We ran DFT (PBE) on BaPd4Sn2 in I4/mcm and found that its E_form is -0.64 eV per atom. We ran DFT (r2SCAN) on GdTl4SbTe2 in I4/mcm and found that its E_form is -0.54 eV per atom.